Calculated properties

Crystal  Symmetry  System  Method  Remark  Energy of substitution [eV]
orthorhombic cadmium diphosphide  -  Cd-site Fe, site fraction 1/8  MACE-MPA-0 (machine-learned potential)  -  0.92
InFeB2O6  R-3  Mg substituting for In, 1 in 7  r²SCAN  not the ground state  -0.60
Ga4GeSb2Se  I-42m  Sb-site S, site fraction 1/10  HSE06  doubtful: it includes the strain energy of another functional's geometry  -0.20
In4NP3  Pmm2  N-site S, site fraction 1/4  HSE06  -  -1.88
Co2ZrSi2  I4/mmm  Co-site In, site fraction 1/10  PBEsol  -  3.37
A15 Nb3Pt  -  Pt-site vanadium, site fraction 1/8  PET-OMat-S (machine-learned potential)  -  1.74
Mg2ScNi9  R-3m  Mg-site Li, site fraction 1/6  r²SCAN  -  0.59
Zr6FeAs2  P31m  As-site Si, site fraction 1/6  r²SCAN  -  1.01
BaSn2Ge2  I4/mmm  Ba-site Sr, site fraction 1/5  MACE-MPA-0 (machine-learned potential)  doubtful: it relaxed to a cell whose proportions differ from the given one's by over 8%  0.34
wurtz-stannite Ag2CdSiS4  -  Si-site Sn, site fraction 1/4  OFR2  doubtful: it includes the strain energy of another functional's geometry  0.95
wolframite-type ScNbO4  P2/c  Ag substituting for Sc, 1 in 4  r²SCAN  -  10.80
1T-niobium disulphide  -  Nb-site Sb, site fraction 1/9  PET-OMat-S (machine-learned potential)  doubtful: it includes the strain energy of another functional's geometry  2.71
Zn3In2Ge3N8  Pm  N-site O (site 2 of 8), site fraction 1/16  PBEsol  -  -1.08
ordered Mg0.25Cd0.25Zn0.5S  I-42m  Zn-site Hg, site fraction 1/8  SG4  -  1.25
Ca3SiO  Imma  Ca-site In (11-fold site), site fraction 1/18  PBEsol+D3(BJ)  doubtful: it includes the strain energy of another functional's geometry  2.27
YAl6  P4/nbm  Y-site Sr, site fraction 1/4  PBEsol  -  0.91
HNiOCl  Cm  Ni-site Pd, site fraction 1/9  PBEsol  -  1.28
Ni6Sb  P4/mmm  Cu substituting for Ni (site 2 of 3), 1 in 24  PET-OMat-S (machine-learned potential)  -  0.01
tetragonal indium monotelluride  I4/mcm  In-site Nb (10-fold site), site fraction 1/16  PET-OMAD-S (machine-learned potential)  doubtful: it relaxed to a cell whose proportions differ from the given one's by over 8%  1.72
manganese ditelluride  P-3m1  Mn-site Fe, site fraction 1/9  MACE-MPA-0 (machine-learned potential)  doubtful: it includes the strain energy of another functional's geometry  0.59
V4N3  I4/mmm  vanadium-site Ti (5-fold site), site fraction 1/20  r²SCAN  -  -1.24
MgPb3S4  C2/m  Mg-site Ag, site fraction 1/6  r²SCAN  -  3.19
SrIr5Zn7  C2  Zn-site Mg (next to 4 Ir and 6 Zn), site fraction 1/14  r²SCAN  -  0.15
Cr3Ge  Pm-3n  W substituting for Cr, 1 in 24  r²SCAN  -  0.35